bare W(110), reaction Mo(NtBu)2(NMe2)2 → Mo(NtBu)(NMe2)2* + NtBu* (Mo(NtBu)2(NMe2)2 = bis(tert-butylimido)bis(dimethylamido)molybdenum) at a full inhibitor layer of butanethiol (bound by BuSH → C4H9S* + ½ H2; 6.1 per nm²), less one molecule per cell,, 1.48 nm² cell, gas at 10 Pa by transition-state theory on optB88-vdW//r2SCAN+rVV10 (remark: not checked against measurements; a surface atom is drawn up, over an unknown barrier; from a constrained structure, not a true saddle; its electronic state is in doubt; the final products' energy is unknown; the reference layer relaxed to a lower form; with estimated vibrations) => log10 of the net rate per site in s⁻¹ at 150 °C, ignoring competing reactions -84.7, log10 of the net rate per site in s⁻¹ at 250 °C, ignoring competing reactions -69.8, log10 of the net rate per site in s⁻¹ at 350 °C, ignoring competing reactions -59.6